DFT results

We ran r2SCAN meta-GGA on L12 Fe3Al [Pm-3m] and found that its cell volume per atom is 12 Å3/atom. When In2Al5As6Bi [R3m] is calculated with HSE06 hybrid DFT, the near-Fermi-level density of states (DOS, window half-width ≈ 0.4 eV) is 0.088 states/eV per atom. We ran r2SCAN meta-GGA on Mg2PAs3 [Cmc21] and found that its softest optical mode frequency at q = 0 (negative if unstable) is 49.25 1/cm. We ran DFT-LDA on BaIrF6 [R-3m] and found that its magnetic moment is 0.1 μB per atom. We ran SCAN on TiW3S5Te3 [P3m1] (remark: doubtful: it includes the strain energy of another functional's geometry) and found that its heat of formation is -0.6 eV atom⁻¹. We ran r2SCAN meta-GGA on PbTiO3 [P21/m] (+3% biaxial strain in the (100) plane) and found that its softest optical mode frequency at q = 0 (negative if unstable) is 42.03 1/cm, its mean high-frequency relative permittivity is 4.861 and its n_∞ (orientational average) is 2.205. Measurements on unstrained PbTiO3 (P4mm) find an electronic permittivity of 7 (300 K). Measurements on unstrained PbTiO3 (tetragonal, P4mm) find a refractive index of 2.75 (at 589 nm). When Ba2Tl2O5 [Ima2] is calculated with DFT (PBEsol), the heat of formation is -1.7 eV atom⁻¹. When Hg2Zn3S5 [R3m] is calculated with HSE06 hybrid DFT, the cell volume per atom is 22 Å3/atom. We ran PET-OMat-S (machine-learned potential) on KBaAs [P63/mmc] and found that its softest optical mode frequency at q = 0 (negative if unstable) is 57.96 1/cm. When LuP2O4Cl [P4/mmm] is calculated with MACE-MPA-0 (machine-learned potential), the cell volume per atom is 12 Å3/atom. We ran DFT (PBEsol) on ZrTiC [C2/m] and found that its heat of formation is -0.7 eV atom⁻¹. When stannite Cu2HgSiTe4 [I-42m] (+3% biaxial strain in the (110) plane) is calculated with r2SCAN meta-GGA (remark: without LO-TO splitting), the highest phonon wavenumber at q = 0 (without LO–TO splitting) is 333 1/cm. When CsSnBr3 [I4/mcm] is calculated with SevenNet-0+D3(BJ) (machine-learned potential), the cell volume per atom is 38 Å3/atom. When In5Ga2Sb3As4 [R3m] (-1.2% uniaxial strain along [0001]) is calculated with DFT (PBEsol) (remark: without LO-TO splitting), the highest phonon wavenumber at q = 0 (without LO–TO splitting) is 243 1/cm. When HfTi2V6Mn3 [Immm] is calculated with HSEsol, the calculated electronic band gap is 0.0 eV. When CaZrP2 [R-3m] is calculated with PET-OMAD-S (machine-learned potential), the cell volume per atom is 21 Å3/atom. We ran DFT (PBEsol) on Cs2AcLaS3O [Pm] and found that its static dielectric constant is 15. We ran PET-MAD-S 1.6 (machine-learned potential) on BaSrSTe [R3m] and found that its G_H is 24.11 GPa, its Young's modulus (Voigt–Reuss–Hill average) is 60.15 GPa, its elastic constant C11 is 68.67 GPa, its elastic constant C12 is 22.47 GPa, its elastic constant C13 is 27.53 GPa and its elastic constant C33 is 65.09 GPa. We ran HISS on Al3PAsSb [P3m1] and found that its calculated electronic band gap is 1.1 eV. We ran GFN1-xTB (tight binding) on B4P2AsSb [P-4m2] and found that its cell volume per atom is 13 Å3/atom. When TaAu2Cu [P4mm] is calculated with EAM (force field) (remark: without LO-TO splitting), the highest phonon wavenumber at q = 0 (without LO–TO splitting) is 207 1/cm. We ran DFT (PBEsol) on ScBr2I [P63/mmc] (on the lattice of TlBr2I) and found that its softest optical mode frequency at q = 0 (negative if unstable) is -133.1 1/cm. We ran r²SCAN+SOC on RaN2 [C2/c] and found that its calculated electronic band gap is 0.0 eV. When cubic double perovskite Sr2AlNbO6 is calculated with N12-SX, the calculated smallest direct gap is 4.786 eV. We ran DFT (PBEsol) on ZnTe [F-43m] (+1.5% shear strain between [110] and [001]) and found that its calculated electronic band gap is 1.2 eV. Experiment gives unstrained ZnTe (cubic, F-43m) a band gap of 2.2 eV (298 K). We ran r2SCAN meta-GGA on TaNbCo6 [Fm-3m] (+2% biaxial strain in the (110) plane) and found that its λ_ep is 0.185 and its electronic mean free path ℓ at 300 K is 11.97 nm. When MgCd2ZnSO3 [Pm] is calculated with HSE12s, the cell volume per atom is 16 Å3/atom. We ran r2SCAN meta-GGA on Au2Pb2BiSb [P-4m2] and found that its calculated density is 11.24 g/cm3, its mean distance to the closest neighbouring atom is 2.996 angstrom, its average distance d_avg from Sb to the 4 nearest atoms is 2.964 angstrom and its average distance d_avg from Bi to the 4 nearest atoms is 3.060 angstrom. When HfMoV4 [F-43m] is calculated with DFT (PBEsol), the Poisson's ratio (Voigt–Reuss–Hill average) is 0.427, the aggregate compressional wave velocity V_P is 5.095 km s⁻¹, the aggregate shear-wave velocity V_S is 1.819 km s⁻¹ and the Θ_D (elastic) is 251.2 K. We ran HSE06 hybrid DFT on AgAl4 [R-3m] (on the lattice of CoAl4) and found that its softest optical mode frequency at q = 0 (negative if unstable) is 95.89 1/cm. We ran optPBE-vdW on ScTi2InN [P4/mmm] (remark: doubtful: the cell and its end members may not have kept one structure) and found that its excess enthalpy over a mechanical mixture of Pm-3m Ti3InN and Pm-3m Sc3InN is 23.04 meV/atom. We ran PET-OMat-S (machine-learned potential) on InTlAl3Sb5 [Imm2] and found that its G_H is 21.62 GPa, its Young's modulus (Voigt–Reuss–Hill average) is 55.44 GPa, its Poisson's ratio (Voigt–Reuss–Hill average) is 0.282, its aggregate compressional wave velocity V_P is 3.748 km s⁻¹, its aggregate shear-wave velocity V_S is 2.065 km s⁻¹ and its Θ_D (elastic) is 213.5 K.